r²SCAN predicts that Co₅W (space group #65) (under biaxial strain of +1.2% in the (001) plane) has a calculated band gap of 0.00 eV.

r²SCAN gives ordered Al₀.₅Ga₀.₅Te (space group #129) (under biaxial strain of -0.5% in the (001) plane) a strain normal to the (001) plane of 0.238 %.

PET-OMAD-S (machine-learned potential) gives Al₃In₃As₂Sb₄ (space group #156) (at the lattice parameters of Ga₃Al₃As₂Sb₄) a shear modulus (Hill average) of 22.36 GPa, a Young's modulus (Hill average) of 61.17 GPa, an elastic constant C11 of 107.3 GPa, an elastic constant C12 of 65.99 GPa, an elastic constant C13 of 54.01 GPa and an elastic constant C33 of 132.5 GPa.

GFN1-xTB (tight binding) gives ordered GaAs₀.₇₅P₀.₂₅ (space group #215) a bulk modulus of 60 GPa.

r²SCAN gives InRh₂V₂ (space group #139) a formation energy of -0.43 eV/atom.

GGA-PBEsol predicts that In₃AuRh₂Y₃ (space group #189) has a density of states within about 0.2 eV of the Fermi level of 0.634 states/eV per atom.

DFT-LDA predicts that SnPb₂S₃ (space group #71) (starting from the Immm structure) has a volume of 24.2 Å³/atom.

HSE predicts that Hf8Ru3Pd (space group P4/mmm) has a volume of 18.8 Å³/atom.

HISS predicts that TaMo6Cr (space group Cmmm) has a density of states within about 0.2 eV of the Fermi level of 0.460 states/eV per atom.

r2SCAN+D3(BJ) gives CdLiI₃ (space group #12) (under uniaxial strain of +1.6% in the [100] direction) a volume of 37.2 Å³/atom.

GGA-PBEsol predicts that PdTlCsSe₂ (space group #44) (remark: doubtful) has a hole mass (harmonic mean over directions) of 0.522 m_e.

HSE predicts that Zn₂WZr₅ (space group #139) (under biaxial strain of -3% in the (110) plane) has a calculated band gap of 0.00 eV.